First-principles data

Within SevenNet-l3i5 (machine-learned potential), rubidium beryllium arsenide (Rb4BeAs2) (R-3m) is found to have a C44 of 2.83 GPa, a Poisson's ratio from the Hill-averaged bulk and shear moduli of 0.337, a longitudinal wave velocity of the polycrystalline aggregate of 2.571 km s⁻¹, a transverse acoustic velocity vT in polycrystalline form of 1.274 km s⁻¹ and a Debye temperature from elastic constants of 123.8 K.
Within HISS, ordered W0.5Mo0.5Rh (Pmmm) is found to have a bulk modulus B0 of 335 GPa.
In3Ga3Sb5As (P3m1) was studied in r²SCAN (remark: without LO-TO splitting), where its top zone-centre optical mode equals 219 cm⁻¹.
MgCu2SnTe3Se (Cm) was studied in r²SCAN, where its volume equals 28 A^3/atom.
lithium gold hydride (LiAuH2) (R-3m) (+1.5% uniaxial strain along [0001]) was studied in r²SCAN, where its average strain perpendicular to the loading direction equals -0.368 %.
potassium tin phosphide (KSnP) (R3m) was studied in HSE, where its calculated energy band gap equals 1.5 eV.
Within GGA-PBEsol, Ca2PdH4 (I4/mmm) is found to have a harmonic mean of the directional hole effective masses of 0.886 m_0, a polycrystalline shear modulus in the Voigt-Reuss-Hill approximation of 32.21 GPa, a polycrystalline Young's modulus (Hill) of 80.18 GPa, a C11 of 105.8 GPa and a C12 of 21.02 GPa.
Within GGA-PBEsol, ordered Cs0.5Rb0.5MgBi (P4mm) is found to have a Debye temperature from elastic constants of 145.5 K.